DFT results

compound & space group & system & theory & result \\
\hline
BaTe3O7 (11-2) surface & P21/c & - & r²SCAN & surface energy 0.43 J/m² \\
CdZn3Se4 & P-43m & - & r²SCAN & density 5.36 g/cm³; energy above competing phases 14 meV/atom \\
CoPt3Bi8 & P2/m & - & r2SCAN+rVV10 & volume 25.4 Å³ per atom \\
Cu2HgGeTe3Se & Cm & - & r2SCAN+rVV10 & net magnetic moment 0.00 μB per atom \\
BaAuO2 & C2/m & - & r2SCANh & static dielectric constant 14.7 \\
LaIrAs & I41md & gap: HSE06, wavelength: 193, period: 100, width: 30, height: 150 & Meep, on r2SCAN & wire-grid extinction ratio at 193 nm 24.8 dB; wire-grid transmittance at 193 nm 29 % \\
La3ZrPd12 & Im-3m & (110) surface & r²SCAN & work function 2.97 eV \\
Au2Al3 & P-3m1 & - & G0W0@r2SCAN & lifetime of electrons at 2 eV by G0W0 14.0 fs; inelastic mean free path of electrons at 2 eV by G0W0 13.8 nm; inelastic mean free path of electrons at 5 eV by G0W0 2.62 nm; lifetime of holes at 2 eV by G0W0 14.3 fs; inelastic mean free path of holes at 2 eV by G0W0 14.9 nm \\